Computed values

- bare AlAs(110) surface, neutral Ge atom on Al's site, surface cell area 1.36 nm²: RPBE//r²SCAN+rVV10 (remark: r2SCAN+rVV10 missed its lab check) E_seg(6→surface), negative = favourable -0.79 eV, segregation energy, 6th atomic layer → 2nd atomic layer (negative = favourable) -0.25 eV, 6th-to-3rd-layer segregation energy, negative when segregation is favoured -0.26 eV, segregation energy from the sixth to the fourth atomic layer, negative if favourable -0.13 eV
- clean InAs(110), neutral Ga atom on In's site, 1.57 nm² cell: r²SCAN+rVV10 (remark: this method missed its lab check) E_seg(6→surface), negative = favourable 0.04 eV, segregation energy, 6th atomic layer → 2nd atomic layer (negative = favourable) -0.01 eV, 6th-to-3rd-layer segregation energy, negative when segregation is favoured -0.01 eV, segregation energy from the sixth to the fourth atomic layer, negative if favourable -0.01 eV
- clean InN(10-10), neutral Sc atom on In's site, 1.61 nm² cell: HSE06-D3(BJ)//r²SCAN+rVV10 (remark: r2SCAN+rVV10 missed its lab check) E_seg(6→surface), negative = favourable 0.11 eV, segregation energy, 6th atomic layer → 2nd atomic layer (negative = favourable) -0.14 eV, 6th-to-3rd-layer segregation energy, negative when segregation is favoured 0.06 eV, segregation energy from the sixth to the fourth atomic layer, negative if favourable 0.01 eV